DFT results

According to DFT-PBE, Lu₅Pt₂Sn (space group I4/mcm) has an E_form of -0.90 eV per atom. At the DFT-r2SCAN level, CaAuGe (space group Pnma) shows an E_form of -0.75 eV per atom. At the r2SCAN+rVV10 level, KSrPSe₄ (space group P2₁/m) shows an E_form of -1.17 eV per atom. According to r2SCAN+rVV10, sulvanite-type Cu3VTe4 (space group P-43m) has an E_form of -0.28 eV per atom.